Simulation summary

Compound & Symmetry & Case & Functional & Result \\
\hline
Cl3FK2V & Immm & AFM stacking of FM (110) layers & HSE12s & calculated band gap 4.59 eV \\
Ir5Ni & Cmmm & biaxially strained by +2% in the (001) plane & r2SCAN meta-GGA & volume 14.1 Å³ per atom \\